First-principles data

BEEF-vdW on rescaled rev-vdW-DF2 geometries run on Pt in place of one Si atom 0.6 Å below the Co/Si-terminated CoSi(100) surface (remark: the same calculation in rev-vdW-DF2 missed its lab check on pure metals; the clean slab may be magnetic) finished: substitutional formation energy E_form (Pt supplied by solid platinum, Si removed to solid silicon) = 1.48 eV